1. aminated monoclinic HfO2(001), with 3.8 bridging NH2 and 3.8 bridging OH per nm², etch step *Hf + *NH2 + HF(g) + NH3(g) → *Hf-F + NH3(g) + NH3(g) (HF turning NH2 into NH3, with NH3 as the proton's relay), 1.06 nm² cell: HSE06-D3(BJ)//r2SCAN+rVV10 (remark: not checked against measurements; the surface is metastable, as it has a lower form) co-adsorption energy of both molecules before reaction (negative if bound) -1.24 eV, reaction energy (from the separated reactants to the separated products) -0.21 eV, reaction energy (from the separated reactants to the separated products, at the best site found) -0.94 eV, reaction energy (from the separated reactants to the adsorbed products, before desorption) -1.83 eV
2. amorphous SiO2 with 4.1 Si-CH3 per nm², etch step (*O)3Si(CH3) + HF(g) + H2O(g) → (*O)2SiF(CH3) + *OH + H2O(g) (HF breaking the Si-O back bond, with H2O as the proton's relay), at the Si that starts bonded to O at 1.62, O at 1.64, O at 1.67 and C at 1.85 Å, whose 1.62 Å bond breaks, 1.45 nm² cell: RPBE//r2SCAN+rVV10 (remark: not checked against measurements; one patch of a glass that a learned potential made; one site of one small amorphous model) co-adsorption energy of both molecules before reaction (negative if bound) -0.52 eV, reaction energy (from the separated reactants to the separated products, at the best site found) -2.00 eV
3. H-Si(100) surface (2×1, 1 H on each dimer atom), etch step (*O)(*Si)(*SiH)SiF + HF(g) + H2O(g) → (*Si)(*SiH)SiF2···*OH + H2O(g) (HF adding across the Si-O back bond, with H2O as the proton's relay; O inserted in one of its back bonds), 1.18 nm² cell: RPBE//r2SCAN+rVV10 (remark: not checked against measurements) co-adsorption energy of both molecules before reaction (negative if bound) -0.28 eV, reaction energy (from the separated reactants to the separated products) 0.73 eV, reaction energy (from the separated reactants to the separated products, at the best site found) 0.55 eV, reaction energy (from the separated reactants to the adsorbed products, before desorption) 0.38 eV
4. dimer-reconstructed (100) face of Si₀.₅Ge₀.₅ with OH bound to each dimer's silicon atom and H to its germanium partner, alternating sides along the row, etch step (*Ge)2(*GeH)Si(OH) + HF(g) + H2O(g) → (*Ge)2(*GeH)SiF + H2O(g) + H2O(g) (HF replacing OH, with H2O as the proton's relay), at the Si that starts bonded to O at 1.66, Ge at 2.39, Ge at 2.39 and Ge at 2.46 Å, whose 1.66 Å bond breaks, 1.22 nm² cell: r2SCAN+rVV10 (remark: not checked against measurements; one random arrangement of the alloy) co-adsorption energy of both molecules before reaction (negative if bound) -1.32 eV, reaction energy (from the separated reactants to the separated products) -0.38 eV, reaction energy (from the separated reactants to the adsorbed products, before desorption) -1.26 eV, desorption energy of both gaseous products 0.88 eV
5. β-Si₃N₄(0001) with 6.0 × 10¹⁴ NH₂/cm² and 6.0 × 10¹⁴ NH/cm², etch step (*N)2(*NH)GeF + HF(g) + H2O(g) → (*N)2GeF2···*NH2 + H2O(g) (HF adding across the Ge-N back bond (to *NH), with H2O as the proton's relay; Ge in place of the reacting Si atom), 1.50 nm² cell: r2SCAN+rVV10 (remark: not checked against measurements) co-adsorption energy of both molecules before reaction (negative if bound) -1.26 eV, reaction energy (from the separated reactants to the separated products) -0.19 eV, reaction energy (from the separated reactants to the adsorbed products, before desorption) -0.88 eV, desorption energy of the gaseous product 0.69 eV
6. 4H-SiC(0001) with one OH bonded to every surface silicon atom, etch step (*C)3Si(OH) + HF(g) + HF(g) → (*C)2SiF(OH) + *CH + HF(g) (HF breaking the Si-C back bond, with a second HF as the proton's relay), 0.98 nm² cell: RPBE//r2SCAN+rVV10 (remark: not checked against measurements; on the hexagonally stacked one of this polytype's two terraces) co-adsorption energy of both molecules before reaction (negative if bound) -0.41 eV, reaction energy (from the separated reactants to the separated products) 2.38 eV, reaction energy (from the separated reactants to the separated products, at the best site found) 2.23 eV, reaction energy (from the separated reactants to the adsorbed products, before desorption) 2.23 eV, desorption energy of the gaseous product 0.15 eV
7. amorphous InGaZnO₄ with an OH coverage of 6.9 nm⁻², etch step *Ga + *OH + HF(g) + NH3(g) → *Ga-F + H2O(g) + NH3(g) (HF turning OH into H2O, with NH3 as the proton's relay, with its F going to Ga), 1.16 nm² cell: rev-vdW-DF2//r2SCAN+rVV10 (remark: not checked against measurements; one patch of a glass that a learned potential made; the surface is metastable, as it has a lower form) co-adsorption energy of both molecules before reaction (negative if bound) -1.54 eV, reaction energy (from the separated reactants to the separated products) -0.36 eV, reaction energy (from the separated reactants to the separated products, at the best site found) -0.35 eV
8. H-Ge(100) surface (2×1, 1 H on each dimer atom), etch step (*Ge)2(*GeH)GeH + HF(g) + H2O(g) → (*Ge)(*GeH)GeHF + *GeH + H2O(g) (HF breaking the Ge-Ge back bond, with H2O as the proton's relay), 1.28 nm² cell: HSE06-D3(BJ)//r2SCAN+rVV10 with a ωB97M-V cluster correction (remark: not checked against measurements) co-adsorption energy of both molecules before reaction (negative if bound) -0.72 eV, reaction energy (from the separated reactants to the separated products) 0.40 eV, reaction energy (from the separated reactants to the adsorbed products, before desorption) -0.04 eV, desorption energy of the gaseous product 0.44 eV